Simulation summary

* tetragonal N₂O₂Sr₂U (space group #139): r²SCAN average Bader volume of Sr 18.1 Å3, average Bader volume of U 14.2 Å3, average Bader volume of O 18.6 Å3, average Bader volume of N 14.2 Å3
* Ra2HfSnO6 (space group Fm-3m): r²SCAN electron band mass 0.35 mₑ
* tetragonal CrF₄Sr (space group #140): r2SCAN+U electron band mass 1.90 mₑ
* monoclinic Li₃Sm₂Te₆Y (space group #12): HSE06 (remark: 4f levels left out) computed min. direct gap 2.15 eV, computed electronic band gap Eg with SOC included 1.18 eV, computed smallest direct gap including spin–orbit coupling (SOC) 2.05 eV